According to DFT-r2SCAN, AlSiSe3 [P-31m] has a bulk modulus B0 of 27 GPa.